## diffusion of copper atoms along the Σ9 coincidence-site-lattice symmetric tilt boundary (221)[1-10] in fcc rhodium
r2SCAN meta-GGA results
remark: this method missed its lab check
migration energy of the Cu–vacancy pair on Rh sites along [1-10]: 0.85 eV
migration energy of the Cu–vacancy pair on Rh sites along [11-4]: 0.86 eV
copper interstitial or interstitialcy migration barrier in the [1-10] direction: 0.90 eV
copper interstitial or interstitialcy migration barrier in the [11-4] direction: 1.96 eV